First-principles data

[r2SCAN and r2SCAN+rVV10] ordered ZnTe0.5Se0.5 (Cm): static εr = 10.0